Computed values

| Formula | Symmetry | System | Theory | Remark | Result |
|---|---|---|---|---|---|
| Mg6Bi2N | Fm-3m | - | MACE-MPA-0 (machine-learned potential) | - | mean atomic volume 20.8 Å^3/atom |
| RuAl2 | I4/mmm | Cd substituting for Al, 1 in 32 | rev-vdW-DF2 | doubtful: it includes the strain energy of another functional's geometry | substitution energy 2.07 eV |
| Sr2PdCuAs2 | P-6m2 | - | GGA-PBEsol | - | bulk modulus K 68 GPa |
| Sr6S5Se | C2/m | (010) facet, film thickness 6.4 Å | v2-sregTM | - | VBM depth below vacuum 3.80 eV |
| Mg9Si5 | P63/m | Ni atom occupying a Mg lattice site (11-fold site), 1-in-18 replacement | PET-OMat-S (machine-learned potential) | - | substitution energy 0.50 eV |
| Ag5Al3 | Cm | - | GGA-PBEsol | - | density of electronic states g(E) within roughly 0.4 eV on either side of the Fermi level 0.247 states/eV per atom |
| MnWTa2 | Pmma | - | GGA-PBEsol | - | bulk modulus K 257 GPa |
| Pt4Co2Cu2Fe | Cm | - | GAM | - | density of electronic states g(E) within roughly 0.4 eV on either side of the Fermi level 0.916 states/eV per atom; degree of spin polarisation around EF -66.89 %; highest spin magnetic moment among all atomic sites 3.150 Bohr magnetons |
| Co6NbTa6 | R-3m | (10-11) facet, film thickness 12.6 Å | HSE | - | density of electronic states g(E) within roughly 0.2 eV on either side of the Fermi level 0.706 states/eV per atom |
| Pd2La2Ca | P4/mbm | (101) facet, film thickness 12.7 Å | r2SCAN+SOC | - | density of electronic states g(E) within roughly 0.2 eV on either side of the Fermi level 0.882 states/eV per atom |
| CaAg3Ga2 | P6/mmm | Al substituting for Ga, 1 in 12 | GGA-PBEsol | - | density of electronic states g(E) within roughly 0.4 eV on either side of the Fermi level 0.391 states/eV per atom |
| In6NiRh5 | P2/m | (001) facet, film thickness 20.5 Å | HSEsol | - | density of electronic states g(E) within roughly 0.2 eV on either side of the Fermi level 0.318 states/eV per atom |
| CuPd7Ag10 | P1 | far pair | r2SCAN+SOC | - | density of electronic states g(E) within roughly 0.4 eV on either side of the Fermi level 0.334 states/eV per atom |
| ThAsS | P4/nmm | (100) facet, film thickness 4.0 Å | HSE | - | density of electronic states g(E) within roughly 0.2 eV on either side of the Fermi level 0.426 states/eV per atom |
| Mo4Ta2B3C | Amm2 | - | GGA-PBEsol | - | transverse acoustic velocity vT in polycrystalline form 3.587 km s⁻¹; Debye temperature ΘD from the average sound velocity 528.6 K |
| LaZn2As2 | P-3m1 | - | vdW-DF2 | - | density of electronic states g(E) within roughly 0.2 eV on either side of the Fermi level 0.403 states/eV per atom |
| antimony monophosphide | P-1 | neutral native P interstitial, cell size N_atoms = 36 | rVV10 | - | largest displacement of a host atom 0.610 Å |
| GaNi4Sc2Ge3 | P-4m2 | In atom occupying a Ge lattice site (4-fold site), 1-in-12 replacement | LDA | doubtful: it includes the strain energy of another functional's geometry | substitution energy 1.09 eV |
| AgPt3La2Ge4 | P-4m2 | neutral Pt vacancy (4-fold site), 30-atom supercell, elemental reference states | HSE | doubtful: it includes the strain energy of another functional's geometry | ΔEf 2.13 eV |
| Zn6HgTe7 | P1 | neutral Te vacancy (site 2 of 7), cell size N_atoms = 28 | DSH | - | computed largest spacing between adjacent energy levels near the Fermi level 1.905 eV; computed HOMO-LUMO gap 1.905 eV |
| Al2AgTl3F10 | Pmm2 | - | rev-vdW-DF2 | - | crystallographic density Dx 5.253 g/cm^3; average nearest-neighbor distance 1.994 Å; length of lattice vector a 6.102 Å; lattice parameter b 6.317 Å; cell length c 7.913 Å; average distance from Tl to its 4 nearest neighbors 2.737 Å |
| PdKCsH4 | I-4m2 | (100) facet, film thickness 12.1 Å | GGA-PBEsol | - | CBM depth below vacuum 1.88 eV |
| CuYSe2 | P2/m | - | DD-r2SCANH | - | computed electronic band gap 1.64 eV |
| lanthanum ytterbium oxide | Pnma | (100) facet, film thickness 9.0 Å | HSE | - | computed electronic band gap 0.00 eV |